Computed values

DFT-r2SCAN run on Ca3LaP3 (space group P2_13, No. 198) finished: static dielectric constant κ = 24